Calculated properties

With r²SCAN with spin–orbit coupling, we obtain for electrons in the conduction band of SbB₃O₆ (C2, no. 5) a thermoelectric power at 900 K and a carrier density of 1e+18 cm⁻³ of -639 uV/K, a thermoelectric power at 900 K and a carrier density of 1e+19 cm⁻³ of -442 uV/K, a thermoelectric power at 900 K and a carrier density of 1e+20 cm⁻³ of -250 uV/K and a thermoelectric power at 900 K and a carrier density of 1e+21 cm⁻³ of -99 uV/K.

Calculations on CdSnAsP (I2₁2₁2₁, no. 24) with HSE06 with spin–orbit coupling yield an intrinsic σ/τ along the a axis at 600 K of 0.0020 ×10¹⁸ per Ω m s, an intrinsic σ/τ along the a axis at 900 K of 0.044 ×10¹⁸ per Ω m s, an undoped electrical conductivity over relaxation time along the b axis at 600 K of 0.0019 ×10¹⁸ per Ω m s, an undoped electrical conductivity over relaxation time along the b axis at 900 K of 0.041 ×10¹⁸ per Ω m s, an intrinsic c-axis conductivity per unit relaxation time (σc/τ) at T = 600 K of 0.0021 ×10¹⁸ per Ω m s and an intrinsic c-axis conductivity per unit relaxation time (σc/τ) at T = 900 K of 0.045 ×10¹⁸ per Ω m s.

Calculations on BaRuO₄ (P2₁/c, no. 14) with r2SCAN yield a high-frequency edge of the phonon DOS of 864 cm-1, a centroid of the phonon DOS of 306 cm-1, a Debye temp. (from avg. phonon frequency) of 587 K, a largest gap in the vibrational density of states (VDOS) of 411 cm-1, a zero-point energy of 56.9 meV atom⁻¹ and a cV(298 K) of 0.397 J/(g K).

Calculations on MnPt₃O₆ (Cmmm, no. 65) (T/K = 300) with r²SCAN+U yield a phononic part of the thermal conductivity for heat flow along the crystallographic a axis of 31 W/m·K, a lattice contribution to the b-axis thermal conductivity of 23 W/m·K and a c-axis phonon thermal conductivity kph of 41 W/m·K.

With r²SCAN with spin–orbit coupling, we obtain for free holes in ilmenite TiSnO₃ a thermoelectric power at 300 K and a carrier density of 1e+18 cm⁻³ of 392 uV/K, a thermoelectric power at 300 K and a carrier density of 1e+19 cm⁻³ of 203 uV/K and a thermoelectric power at 300 K and a carrier density of 1e+20 cm⁻³ of 64 uV/K.

With r²SCAN+U, we obtain for BiMnO₃ (C2/c, no. 15) an average vibrational frequency of the bismuth atoms of 99 cm-1, an average vibrational frequency of the manganese atoms of 274 cm-1 and an average vibrational frequency of the oxygen atoms of 374 cm-1.

With HSE06 with spin–orbit coupling, we obtain for free holes in Ca₂Sb₂O₂Se₃ (C2/m, no. 12) a peak τ-scaled power factor σS²/τ at 300 K of 5.5 ×10¹⁰ W/(m K² s), a peak τ-scaled power factor σS²/τ at 600 K of 19 ×10¹⁰ W/(m K² s) and a peak τ-scaled power factor σS²/τ at 900 K of 37 ×10¹⁰ W/(m K² s).

With r2SCAN, we obtain for La2Bi7O14 (P1) a Bi–O nearest-neighbor distance of 2.05 Å and a La–O nearest-neighbor distance of 2.31 Å.